First-principles data

SiO₂ with the STF topology at 320 K and 2 bar (Cl₂ diluted to 5% in N₂) was studied in VASP (rev-vdW-DF2), where its selectivity α equals 177.
LAU-type AlPO4 at 380 K and 3 bar (5% Cl2 in N2) was studied in VASP (PBE-TS), where its selectivity α equals 183.